First-principles data

RPBE on rescaled r²SCAN geometries gives nitrogen hopping between interstitial positions in V₂AlC (P6₃/mmc) (remark: not checked against measurements) a migration barrier for diffusion in three dimensions (without zero-point energy) of 3.58 eV and a migration barrier for diffusion in three dimensions (with zero-point energy from r2SCAN) of 3.57 eV.